formula & case & functional & remark & result \\
\hline
gaseous ZrCl3(NMe2) & name: trichloro(dimethylamido)zirconium & CCSD(T)//ωB97X-D3(BJ) & not checked against measurements & vertical ionization energy 9.37 eV; vertical electron affinity 0.35 eV; adiabatic electron affinity 0.98 eV; anion vertical detachment energy 1.58 eV \\
gaseous ZrCl3(hmds) & name: (bis(trimethylsilyl)amido)trichlorozirconium & B2GP-PLYP-D3(BJ)//ωB97X-D3(BJ) & not checked against measurements & vertical ionization energy 9.47 eV; adiabatic ionization energy 8.85 eV; vertical electron affinity 0.45 eV; adiabatic electron affinity 1.20 eV; anion vertical detachment energy 1.82 eV \\